Simulation summary

crystal; case; functional; remark; nickel-61 quadrupolar coupling constant CQ [MHz]
MgO; nickel substituting for magnesium (NiMg), charge 0, spin 1, about Oh symmetry, nucleus: Ni with 6 O at 2.11 Å, part of the defect and with the most spin; DD-PBE0 on HSE06 geometries; not checked against measurements; 0.00
rutile (TiO2); nickel substituting for titanium (NiTi), charge +1, spin 1/2, about C1 symmetry, nucleus: Ni with 6 O at 1.85 to 1.89 Å, part of the defect, 1.85 Å from the atom with the most spin; PBEsol on HSE06 geometries; "not checked against measurements; this charge is never the stable one; the ground state is unsure"; -3.65
Si; substitutional tin dopant neighboring the nickel interstitial (Sn_Si–Ni_i), charge +1, spin 1/2, about Cs symmetry, nucleus: Ni with 5 Si at 2.26 to 2.38 Å and 1 Sn at 2.52 Å, part of the defect and with the most spin; r²SCAN on HSE06 geometries; "not checked against measurements; sensitive to the k-mesh"; 1.27